Calculated properties

We ran r2SCAN meta-GGA on Y2Rh4Cu2B (I4/mmm) and found that its compression modulus is 161 GPa.

We ran r2SCAN meta-GGA on Ra2InO3Cl (P4/nmm) and found that its compression modulus is 67 GPa.

We ran r2SCAN meta-GGA on La3Au9In2 (Immm) and found that its compression modulus is 100 GPa.

When MnGe2Se4 (R-3m) is calculated with r2SCAN+rVV10, the compression modulus is 42 GPa.

We ran r2SCAN meta-GGA on V12MoSi3 (Pmmm) and found that its compression modulus is 206 GPa.

We ran r2SCAN meta-GGA on Ho2FeGa8 (P4/mmm) and found that its compression modulus is 81 GPa.

When Zr4N5 (C2/m) is calculated with r2SCAN meta-GGA, the compression modulus is 217 GPa.

We ran r2SCAN meta-GGA on Ni3B (P21/m) and found that its compression modulus is 232 GPa.

When C4N5S3 (P-1) is calculated with r2SCAN+rVV10, the compression modulus is 16 GPa.

We ran r2SCAN+U on NiAs2O4 (P42/mbc) and found that its compression modulus is 72 GPa.

We ran r2SCAN meta-GGA on Fe2CoPdPt4 (P4mm) and found that its compression modulus is 221 GPa.

When Ni5Ir3 (Cmmm) is calculated with r2SCAN meta-GGA, the compression modulus is 260 GPa.

When CaTiGe3 (P63/mmc) is calculated with r2SCAN meta-GGA, the compression modulus is 82 GPa.

When TaIr2Zn (Pmmm) is calculated with r2SCAN meta-GGA, the compression modulus is 262 GPa.

When PN4H8I (P4/nbm) is calculated with r2SCAN+rVV10, the compression modulus is 13 GPa.

We ran r2SCAN+rVV10 on Ca[B(OH)4]2 (P-1) and found that its compression modulus is 51 GPa.

We ran r2SCAN meta-GGA on K4Zn2GeSi (Amm2) and found that its compression modulus is 19 GPa.

When Zr3IrPd2 (Cmmm) is calculated with r2SCAN meta-GGA, the compression modulus is 158 GPa.

We ran r2SCAN meta-GGA on FePd5Pt6 (Cmmm) and found that its compression modulus is 225 GPa.

When Ba2SiO4 (Pnma) is calculated with r2SCAN meta-GGA, the compression modulus is 65 GPa.

We ran r2SCAN meta-GGA on Sr7GeN6 (Pbcn) and found that its compression modulus is 67 GPa.

We ran r2SCAN meta-GGA on Sc3GaAl2 (P4/mmm) and found that its compression modulus is 82 GPa.

We ran r2SCAN meta-GGA on CaYO2(O2) (Cm) and found that its compression modulus is 86 GPa.

We ran r2SCAN+rVV10 on C12H22CaO14 (C2) and found that its compression modulus is 26 GPa.

When CaRuSi3 (I4mm) is calculated with r2SCAN meta-GGA, the compression modulus is 111 GPa.

We ran r2SCAN meta-GGA on ScPdGe (P-62m) and found that its compression modulus is 132 GPa.

When PbCN2 (Pnma) is calculated with r2SCAN+rVV10, the compression modulus is 42 GPa.

When InSCl (P21/c) is calculated with r2SCAN+rVV10, the compression modulus is 27 GPa.

We ran r2SCAN meta-GGA on YMoC2 (Pnma) and found that its compression modulus is 205 GPa.

When VNiRhPt (I-4m2) is calculated with r2SCAN meta-GGA, the compression modulus is 247 GPa.

When CoRhZnGa (F-43m) is calculated with r2SCAN meta-GGA, the compression modulus is 171 GPa.

When CuFe3(PO4)4 (Pm) is calculated with r2SCAN+U, the compression modulus is 56 GPa.